At the r²SCAN+rVV10 level, a (10-1)-oriented C5H3ClCuNS surface in P2_1/c (terminated by H over SCl, H and C) shows a mean in-plane tensile surface stress of 0.0 N/m.
According to r2SCAN, a (11-20)-oriented Ta2V3Si surface in P6_3/mmc (terminated by a half-occupied layer of V over Ta2VSi) has a mean in-plane tensile surface stress of 2.7 N/m.
According to r2SCAN, a (10-11)-oriented YRh4Ga2Al surface in R-3m (terminated by a half-occupied layer of Y over Rh) has a mean in-plane tensile surface stress of 3.7 N/m.
At the r2SCAN level, a (100)-oriented MnP-type zirconium monotelluride surface (terminated by Te over Zr) shows a mean in-plane tensile surface stress of 0.2 N/m.